1. ZrCu2Ga (Fm-3m), Al substituting for Ga, 1 in 8: GGA-PBEsol average DOS within approximately ±0.4 eV of the Fermi level 0.301 states/eV per atom
2. tetragonal intermetallic SrHfPt (#129), Sc replacing Hf (Sc_Hf), 1 in 8: r²SCAN-L average DOS within approximately ±0.4 eV of the Fermi level 0.935 states/eV per atom
3. cubic intermetallic Pd₃In (#221), Co replacing In (Co_In), 1 in 8: TM (remark: doubtful: a missing or small moment may come from starting with too little spin, or none) average DOS within approximately ±0.4 eV of the Fermi level 0.921 states/eV per atom
4. monoclinic titanium niobium gallium boride (Ti₂Nb₆GaB₇) (#8), close pair: r²SCAN+rVV10 average DOS within approximately ±0.4 eV of the Fermi level 0.290 states/eV per atom, energy change ΔE on forming the pair from isolated defects 0.219 eV
5. VIr3 (Pm-3m), Zr substituting for V, 12.5% Zr: r2SCAN meta-GGA average DOS within approximately ±0.4 eV of the Fermi level 0.547 states/eV per atom
6. tetragonal intermetallic Ca₂ZrPd₉ (#123): OFR2 average DOS within approximately ±0.4 eV of the Fermi level 0.674 states/eV per atom
7. CsCl-type FeSi, Sn replacing Fe (Sn_Fe), 6.25% Sn: MS-B86bl average DOS within approximately ±0.4 eV of the Fermi level 0.430 states/eV per atom, near-EF spin polarization 33.08 %, total spin magnetic moment of the cell 1.47 μ_B, maximum spin magnetic moment on a single atom 0.623 μ_B
8. C15 ScIr2 (Fd-3m), Lu substituting for Sc, 1 in 8: DFT-LDA average DOS within approximately ±0.4 eV of the Fermi level 0.802 states/eV per atom
9. triclinic Mo₂Se₃S (#2): r²SCAN+D3(BJ) average DOS within approximately ±0.4 eV of the Fermi level 0.277 states/eV per atom
10. tetragonal intermetallic Ag₃Al₅ (#99): r2SCAN meta-GGA average DOS within approximately ±0.4 eV of the Fermi level 0.290 states/eV per atom
11. tetragonal intermetallic Ba₂Zn₃Ga₄Sn (#115), neutral Ba self-interstitial (Baᵢ), 30-atom cell: SOGGA average DOS within approximately ±0.4 eV of the Fermi level 0.316 states/eV per atom
12. trigonal tin silicide (SnSi₃) (#156), Al replacing Sn (Al_Sn) (site 2 of 2), 1 in 8: HSE06 hybrid DFT average DOS within approximately ±0.4 eV of the Fermi level 0.080 states/eV per atom
13. orthorhombic tungsten titanium silicide (W₃Ti₅Si₈) (#25): HSE06 hybrid DFT average DOS within approximately ±0.4 eV of the Fermi level 0.376 states/eV per atom
14. VWRu6 (P-6m2): AM05 average DOS within approximately ±0.4 eV of the Fermi level 1.159 states/eV per atom
15. orthorhombic tungsten molybdenum vanadium sulfide (W₂MoVS₈) (#44), P replacing S (P_S) (site 3 of 4), 1 in 16: DFT-LDA average DOS within approximately ±0.4 eV of the Fermi level 0.422 states/eV per atom
16. YPd2Al (P63/mmc), neutral Y-on-Pd antisite, 32-atom cell: HSE12s average DOS within approximately ±0.4 eV of the Fermi level 0.473 states/eV per atom
17. orthorhombic intermetallic Hf₆MnZn₅ (#71), neutral Hf vacancy (V_Hf) (next to 6 Hf, 1 Mn and 7 Zn), 24-atom cell: r2SCAN meta-GGA average DOS within approximately ±0.4 eV of the Fermi level 0.594 states/eV per atom
18. tetragonal intermetallic BaAgGa₆ (#123): r2SCAN meta-GGA (remark: doubtful: the average over energy may be far from the value at the Fermi level itself, and can even change the other way) average DOS within approximately ±0.4 eV of the Fermi level 0.290 states/eV per atom
19. cubic scandium aluminum oxide (Sc₃AlO) (#221): sX-LDA average DOS within approximately ±0.4 eV of the Fermi level 0.619 states/eV per atom
20. orthorhombic hafnium tantalum nitride (Hf₃TaN₄) (#25), neutral C at an interstitial site (Cᵢ), 32-atom cell: AM05 average DOS within approximately ±0.4 eV of the Fermi level 0.281 states/eV per atom
21. trigonal intermetallic Ta₃W₂Mo₄ (#164), Hf replacing Ta (Hf_Ta) (14-fold site), 1 in 12: GGA-PBEsol average DOS within approximately ±0.4 eV of the Fermi level 0.514 states/eV per atom
22. Zr6FeAs2 (P31m), Ga substituting for As, 1 in 6: HSE06 hybrid DFT (remark: doubtful: the cells may differ in a second way, such as a distortion that only some of them made, so their differences needn't come from the stated change) average DOS within approximately ±0.4 eV of the Fermi level 0.585 states/eV per atom
23. orthorhombic tungsten molybdenum vanadium telluride (WMo₂VTe₈) (#25), Cl replacing Te (Cl_Te) (site 3 of 4), 1 in 16: BEEF-vdW average DOS within approximately ±0.4 eV of the Fermi level 0.366 states/eV per atom, total spin magnetic moment of the cell 0.004 μ_B, maximum spin magnetic moment on a single atom 0.005 μ_B
24. Ge5Si7C4 (P1), neutral Si vacancy (site 1 of 7), 32-atom cell: DFT-LDA average DOS within approximately ±0.4 eV of the Fermi level 0.155 states/eV per atom
25. triclinic palladium selenide (Pd₅Se₂) (#2): HISS average DOS within approximately ±0.4 eV of the Fermi level 0.374 states/eV per atom
26. tetragonal intermetallic BaLaAu₄ (#119): BEEF-vdW average DOS within approximately ±0.4 eV of the Fermi level 0.572 states/eV per atom
27. tetragonal palladium nickel selenide (PdNi₅Se₈) (#119), neutral Ni vacancy (V_Ni) (4-fold site), 28-atom cell: r2SCAN meta-GGA average DOS within approximately ±0.4 eV of the Fermi level 0.537 states/eV per atom
28. trigonal lanthanum zirconium nickel germanide (LaZrNi₂Ge₂) (#164): GGA-PBEsol average DOS within approximately ±0.4 eV of the Fermi level 0.602 states/eV per atom
29. orthorhombic intermetallic La₅Pt₂Sn (#69), Sr replacing La (Sr_La) (3-fold site), 1 in 20: r²SCAN+rVV10 average DOS within approximately ±0.4 eV of the Fermi level 0.911 states/eV per atom
30. zeta′-SnAu₅, Nb replacing Au (Nb_Au) (next to 10 Au and 2 Sn), 1 in 20: HSE06 hybrid DFT average DOS within approximately ±0.4 eV of the Fermi level 0.297 states/eV per atom
31. trigonal hafnium niobium tin sulfide (HfNbSn₂S₈) (#156), Te replacing S (Te_S) (site 7 of 8), 1 in 24: r²SCAN+D3(BJ) (remark: doubtful: the cells may differ in a second way, such as a distortion that only some of them made, so their differences needn't come from the stated change) average DOS within approximately ±0.4 eV of the Fermi level 0.203 states/eV per atom
32. Y3CuAl3 (P-1), neutral Cu-on-Al antisite (next to 3 Cu), 28-atom cell: DFT-LDA average DOS within approximately ±0.4 eV of the Fermi level 0.898 states/eV per atom